DFT results

r²SCAN+rVV10 run on bare (100) facet of TiN, etch step *Ti + *NH2 + HBr(g) → *Ti-Br + NH3(g) (HBr turning NH2 into NH3; once the site has reacted with 2 HBr), 1.16 nm² surface cell finished: ZPVE correction to the energy barrier measured from the first point of the pathway = 0.01 eV, zero-point vibrational energy correction to the TS energy, with separated reactants as the zero of energy = 0.01 eV, zero-point correction to ΔEr, non-interacting reactants to non-interacting products = 0.07 eV
LDA run on rutile TiO2 with 2 Al for Ti and 1 O vacancy in 8 formula units, lowest arrangement found, (001) film at +1% biaxial strain, space group Cm, the ideal rutile cell's axes a ≤ b, single domain at 0 K and fixed strain (remark: the same calculation in r2SCAN+rVV10 missed its lab check; undoped rutile TiO2 comes out much too soft) finished: mean static relative permittivity = 43.3, static dielectric constant perpendicular to the film = 70.2, static dielectric constant along a = 29.8, static relative permittivity along the b axis = 29.8, static relative permittivity along the c axis = 70.3